{"compound": "perovskite-type SrTiO3 in which calcium replaces 4 of the strontium atoms in 8 formula units", "system": "one quasi-random cell, (111) film at 0% biaxial strain, space group P1, pseudocubic axes a ≤ b ≤ c, single domain at 0 K and fixed strain", "method": "r2SCAN+rVV10 with PBEsol's Born charges and ε∞", "remark": "this method missed its lab check; the perovskite cell's tilts and polarity may come from its cation order; a very soft mode makes the permittivity uncertain normal to the film; the cell is polar, so this may be a frozen ferroelectric's response; omits the quantum motion that keeps real SrTiO3 non-polar", "average static dielectric constant": 239, "static k value in the film thickness direction": 215, "static relative permittivity along the a axis": 163, "static κ along the b axis": 510, "static ε_r along c": 43.0}
{"compound": "reaction Ru(dmbd)(CO)3* → Ru(CO)3* + dmbd* on Ru(0001) precovered with 3.8 NH per nm²", "system": "1.59 nm² cell, dmbd: 2,3-dimethylbutadiene", "method": "optB88-vdW//rev-vdW-DF2", "remark": "the same calculation in rev-vdW-DF2 missed its lab check on clean surfaces' barriers; a lower path may have been missed; only an estimate, as no saddle converged", "energy barrier for the surface reaction from the adsorbed initial state [eV]": 1.77, "transition-state energy referenced to the vapor-phase reactant [eV]": -1.22}
{"compound": "aqueous cleavage of the As-O bond of As(OH)2-OAs(OH)2 (a cluster model of the native oxide of a III-V compound of As) by HF with H3O⁺", "system": "3 further explicit waters, etchant at 1 mol/L, its parts already together, direct path with no adduct", "method": "LC-ωPBE-D3(BJ)/SMD//B3LYP-D4", "remark": "this method missed its lab check", "ΔG_RC relative to isolated reactants (T = 25 °C) [kJ/mol]": 17.9, "Gibbs energy of activation Δ‡G with respect to the separate reactants (As-F forms as As-O breaks, transfer of 2 H, T = 25 °C) [kJ/mol]": 58.1, "Gibbs free energy of the product complex relative to the separated reactants at 25 °C [kJ/mol]": 6.6}
{"compound": "W(110) (clean surface)", "system": "reaction Zr(NMe2)4 → C8H23N4Zr* + H* (by C-H scission; Zr(NMe2)4 = tetrakis(dimethylamido)zirconium), 1.13 nm² cell, gas at 10 Pa", "method": "transition-state theory on r2SCAN+rVV10", "remark": "this method missed its lab check on sticking probabilities", "Arrhenius activation energy at 250 °C, relative to the adsorbed state [eV]": 0.28, "log₁₀ of the Arrhenius prefactor for the surface reaction starting from the adsorbed state, in s⁻¹, at 250 °C": 13.2, "log10 of the rate constant from the adsorbed state in s⁻¹ at 250 °C": 10.5, "log10 of the rate constant of the reverse reaction in s⁻¹ at 250 °C": -0.5, "base-10 logarithm of the reactive sticking coefficient, 250 °C": 0.0}
{"compound": "amorphous In-Ga-Zn oxide (In:Ga:Zn = 1:4:1)", "system": "O vacancy (charge +1; the missing O was bonded to 3 Ga; nearest metals Ga at 1.7 Å, Ga at 1.9 Å, Ga at 2.6 Å, Zn at 3.4 Å and Ga at 3.4 Å)", "method": "HSE06 on r2SCAN geometries", "remark": "not checked against measurements; a learned potential made the glass; this form is never the stable one in HSE06", "overall ESR hyperfine broadening from In, Ga and H nuclei (standard deviation σ) [mT]": 59.8, "rms EPR linewidth ΔB_rms (whole pattern, In, Ga and H hyperfine structure, top-contributing nucleus left out) [mT]": 23.1, "participation ratio (PR) of the spin density as a fraction of a roughly 170-atom cell": 0.037}
{"compound": "rutile TiO2 supercell (8 formula units) with 1 Sc and 1 V substituting for Ti atoms", "system": "lowest arrangement found, stress-free, space group P1, the ideal rutile cell's axes a ≤ b, single domain at 0 K and fixed strain", "method": "r2SCAN+rVV10 with PBEsol's Born charges and ε∞", "remark": "this method missed its lab check; the cell is polar, so this may be a frozen ferroelectric's response; undoped rutile TiO2 comes out much too soft", "minimum eigenvalue of the total (electronic + ionic) dielectric tensor": 51.6, "intermediate principal component of the diagonalized static dielectric tensor": 61.9, "largest principal static dielectric constant": 74.5}
{"compound": "ZnTe", "space_group": "F-43m", "system": "Sb on Zn's site", "method": "DFT-HSE06", "remark": "spin-orbit coupling matters here, and is left out", "transition level ε(+/0) measured from the VBM [eV]": 1.33, "donor ionization energy (+/0) [eV]": 0.99, "acceptor ionization energy (0/-) [eV]": 1.72, "transition level ε(0/-) measured down from the CBM [eV]": 0.60}
{"compound": "polar orthorhombic (Pca21) HfO2", "system": "(001) film at +2% biaxial strain, single domain, axis 1 the long one and 3 along the polarization as counted from fluorite", "method": "r2SCAN+rVV10", "remark": "not checked against measurements", "second-order elastic constant C44 [GPa]": 94, "second-order elastic constant C55 [GPa]": 81, "second-order elastic constant C66 [GPa]": 119}